Computed values

Within scalar-relativistic r2SCAN, an isolated pair of neutral P and Ca atoms (lowest electronic state found, classical scattering by the repulsive part of the potential, P striking Ca at rest, by laboratory energy) (remark: not checked against measurements) is found to have a Sn at 177 eV of 292 eV Å², a Sn at 532 eV of 502 eV Å², a Sn at 1773 eV of 723 eV Å² and a Sn at 5319 eV of 943 eV Å².
Ta at the (20-21)[1-210] symmetric tilt grain boundary in hcp Ru (substituting for Ru, 1.39 solute atoms per nm²) was studied in PBEsol + Landauer transport (remark: the same calculation in r2SCAN missed its lab check on pure metals' clean boundaries; may not be converged), where its additional specific resistance due to the solute equals 0.078 fΩ m², its resistance–area product (RA) equals 0.550 fΩ m², its ⟨R⟩, average electron reflection probability equals 45.1 % and its Landauer conductance per unit area equals 0.8203 ×10¹⁵ S/m².
Within rev-vdW-DF2, the (110) surface of RuSi (space group Pm-3m) (remark: not checked against measurements) is found to have a surface energy σ of 1.86 J/m².
Within ωB97M-V without VV10//ωB97X-D3(BJ), gaseous Se(vinyl)Cl (name: chloro(vinyl)selenium) (remark: not checked against measurements) is found to have a mean static electronic polarisability of 10.2 Å^3.
the gas-phase reaction [Cd(OEt)2]2 → 2 Cd(OEt)2 was studied in a collision-limit estimate on r2SCAN-D4//PBE0-D3(BJ) (remark: not checked against measurements), where its upper-limit estimate of log10(k∞ / s⁻¹) at T = 200 °C equals 2.2, its upper-limit estimate of log10(k∞ / s⁻¹) at T = 300 °C equals 5.1 and its upper-limit estimate of log10(k∞ / s⁻¹) at T = 400 °C equals 7.2.
Within PBEsol, rutile TiO₂ with 1 Ti replaced by Al and 1 interstitial hydrogen in a supercell of 8 formula units (lowest arrangement found, (110) film clamped to the lattice of IrO2, space group P1, the ideal rutile cell's axes a ≤ b) (remark: the same calculation in PBEsol on the r2SCAN+rVV10 structure missed its lab check) is found to have an optical relative permittivity parallel to a of 6.44, a b-axis optical permittivity of 6.55 and an electronic (ion-clamped) permittivity along c of 6.76.
a hole-induced peroxide defect in amorphous Ga₂O₃ (self-trapped holes, net charge +2) (on atoms within a few Å of an O site at the top of the valence band, originally bonded to Ga at 1.76 Å, Ga at 1.83 Å) was studied in HISS (remark: a learned potential made the glass; not checked against measurements, and a related check on crystals missed; one site in one model), where its charge-state transition level (+2/0) under the CBM equals 2.64 eV and its charge-state transition level (+2/0) referenced to the VBM equals 1.84 eV.
Within LAK ΔSCF on r2SCAN geometries, an In atom (with a share of the trapped electrons; neighbours O at 2.15 and 2.26 Å; nearest metal Ga at 2.87 Å; 3.63 Å from the defect) at an O vacancy holding one H (charge -1; as H on metal; the missing O was bonded to 3 In; nearest metals In at 1.6 Å, In at 2.1 Å, Ga at 3.1 Å, In at 3.5 Å and In at 3.6 Å) in amorphous In-Ga oxide (In:Ga = 1:1) (remark: not checked against measurements; a learned potential made the glass; it may ionize in a larger cell; metals trap two of the electrons, and in HSE06 such forms are almost never as stable as charge +1; without the cell's charged background, about 0.2 eV higher per unit of positive charge) is found to have an In 3d core-level binding energy shift relative to the In average in the defect-free film of -0.77 eV.
Within transition-state theory on ωB97M-V//r2SCAN+rVV10, the reaction N-[C3H7Cl2Si]* + Ru(EtCp)2 → N-Ru(EtCp)* + [C3H7Cl2Si]EtCp (Ru(EtCp)2 = bis(ethylcyclopentadienyl)ruthenium) at a full inhibitor layer of trichloro(propyl)silane (bound by Si(nPr)Cl3 + H* → SiC3H7Cl2* + HCl; 2.6 per nm²) on amorphous Si3N4 with 4.3 NH2 and 4.3 NH per nm² (1.16 nm² cell, gas at 10 Pa) (remark: not checked against measurements; from a constrained structure, not a true saddle; its edge-sharing tetrahedra may be unusually reactive; one patch of a glass that a learned potential made; the slab has a lower form; with estimated vibrations) is found to have a decadic logarithm of the rate coefficient in s⁻¹ for reaction out of the adsorbed state at 250 °C of -48.1.
Within PBE0-D3(BJ)/SMD//B3LYP-D4 with no outer waters and a literature proton hydration energy, the formation of [MoO₃Cl]⁻ from [MoO₂Cl(OH)(H₂O)₂] in aqueous solution with release of 2 H₂O and one H⁺ (remark: the same calculation in ωB97M-V/SMD missed its lab check; the method's mean absolute error on like measurements is 4.1 log units) is found to have an acidity constant pK_a at 25 °C of -4.1.
Within LAK on r2SCAN geometries, InAs (F-43m) with Be on 3.12% of the In sites (5.6×10²⁰ cm⁻³) (periodic array of neutral dopants, at the undoped r2SCAN+rVV10 lattice, no spin-orbit coupling) (remark: the same calculation in HSE06 missed its lab check) is found to have an energy upshift ΔE of the fundamental absorption edge of 0.362 eV, an optical effective mass of holes m*_opt of 0.503 m_e and an unscreened free-carrier plasma energy of 1.23 eV.
An O atom (bonded to 3 Zn at 1.90 to 1.94 Å) in amorphous In-Ga-Zn-O (In:Ga:Zn = 1:1:2) (defect-free, quenched sample 2) was studied in r2SCAN (remark: such values missed their lab check; a learned potential made the glass), where its electric quadrupole coupling constant C_Q of the O-17 nucleus equals 3.85 MHz and its quadrupole asymmetry parameter η equals 0.40.
Within HSE06-D3(BJ)//r2SCAN+rVV10, the ligand transfer F* + SiCl4 → Cl* + SiFCl3, which hands Cl to a top Sn atom (originally bonded to 5 O and 1 F) on fluorinated (110) face of rutile-phase SnO₂ carrying 9.3 fluorine atoms per square nanometer (1.29 nm² cell) (remark: r2SCAN+rVV10 missed its lab check on barriers; sensitive to the slab's thickness) is found to have an activation barrier relative to the adsorbed state of 1.24 eV, an energy of the TS referenced to the separated reactants of 0.72 eV, an energy barrier of the back reaction from the adsorbed products of 2.01 eV and a maximum energy climb along the path through desorption, from any state to a later one of 1.24 eV.
Within r2SCAN-D4//PBE0-D3(BJ), the gas-phase reaction Ge(OiPr)2 → Ge(OiPr) + OiPr (remark: not checked against measurements) is found to have a DH_298 (bond dissociation enthalpy) of 376.2 kJ/mol.
Within optB88-vdW//r2SCAN+rVV10, the reaction MoOCl4 → MoOCl3* + Cl* at a full inhibitor layer of (dimethylamino)trimethylsilane (bound by SiMe3(NMe2) → SiC5H14N* + ½ H2; 2.0 per nm²) on pristine Mo(110) (1.54 nm² cell) (remark: not checked against measurements; the inhibitors move aside, over an unknown barrier) is found to have a reaction energy from the separated reactants to the adsorbed products of -5.44 eV.
Within r2SCAN-D4/SMD//B3LYP-D4, the solution-phase Si-Si bond oxidation of SiH(SiH₃)(OH)-SiH₃ (Si cluster model, oxidizer: H₂O₂, solvent: water) (3 further explicit waters, etchant at 1 mol/L, one-step oxidation) (remark: this method missed its lab check; the change with temperature is unreliable; a lower path may exist) is found to have a log₁₀(k_TST/s⁻¹) per bond (80 °C, [etchant] = 1 M) of 1.9.
Within ωB97X-D3(BJ), the product complex of the gas-phase ligand exchange Al(CH3)2Cl + Zn(C2H5)2 → Al(C2H5)(CH3)2 + Zn(C2H5)Cl (singlet) is found to have a S_rel (298 K, 1 bar, separated reactants as zero) of -183.5 J/(mol K), an internuclear distance R(C–Zn) of the additional bond between the two reactant fragments of 2.12 Å, a Mayer bond order for the additional inter-reactant C-Zn bond of 0.60 and a net charge of the first reactant fragment from Hirshfeld population analysis of -0.05 e.
Within ωB97M-V//r2SCAN+rVV10, the reaction GaCH3(g) + H* → GaH(CH3)* (insertion in a surface bond) at a surface Al atom on H-terminated AlN(0001) (H on three top atoms in four, 1.00 nm² cell) (remark: not checked against measurements; the saddle may be that of another motion) is found to have an activation barrier relative to the adsorbed state of 1.58 eV and an apparent barrier referenced to separated reactants of -1.07 eV.
Within ωB97M-V//ωB97X-D3(BJ), the gas-phase dissociative ionization e⁻ + InMe(OMe)2 → In(OMe)2 + CH3⁺ + 2 e⁻ (remark: not checked against measurements) is found to have a thermochemical threshold Eth(0 K) of 12.39 eV.
the gas-phase dissociation nBuNH2 → CH3CH2CH2CHNH2 + H (parent molecule: butylamine) was studied in ωB97M-V//ωB97X-D3(BJ) (remark: not checked against measurements), where its bond strength (BDE, 0 K) equals 3.86 eV.
An O atom (bonded to 2 In and 2 Zn; 2.69 Å from the defect) at an O vacancy holding one H (charge -1; as H on metal; the missing O was bonded to 4 In; nearest metals In at 1.9 Å, In at 2.1 Å, In at 2.3 Å, In at 2.6 Å and Zn at 3.1 Å) in amorphous In-Zn oxide (In:Zn = 1:1) was studied in LAK on r2SCAN geometries (remark: such values missed their lab check; a learned potential made the glass; it may ionize in a larger cell; metals trap two of the electrons, and in HSE06 such forms are almost never as stable as charge +1), where its electric quadrupole coupling constant C_Q of the O-17 nucleus equals -3.06 MHz.
Within PBEsol, a substitutional W impurity (W_Ge) in diamond-cubic Ge (space group Fd3̄m) (neutral, 2 unpaired electrons) (remark: from a small supercell, whose images affect the defect strongly; the host's gap nearly or wholly closes in this functional) is found to have a radial force constant kr between W and each of its 4 nearest Ge neighbours of 10.0 eV/Å².
The reaction Si-O + HCl → Si-Cl + H-O of one molecule with one Si-O bond in organosilicate glass (SiCOH) with one methyl group to each Si (modelled as Si22C22O33H66) (mean over 3 typical bonds) was studied in r2SCAN on r2SCAN+rVV10 geometries (remark: barely checked against measurements; the glass is a bond-switching model; probably about 0.2 eV too low, to judge by coupled cluster on molecules), where its transition-state energy relative to the gas-phase molecule and pristine glass equals 1.51 eV and its ETS − E(lowest state of the molecule beside the bond) equals 1.63 eV.
an N vacancy near the interface of Si₃N₄ on the polar faces of Al₀.₂₅Ga₀.₇₅N (3.7 Å into the amorphous Si3N4 from interface 2, the N face, (000-1), of Al0.25Ga0.75N against Si3N4, at a site bonded to 3 Si) was studied in HSE06 (remark: one site in one model), where its M_tot (spin) for charge state +1 equals 0.00 Bohr magnetons and its shortest Si–Si internuclear distance across the vacancy with defect charge q = +1 equals 2.49 Å.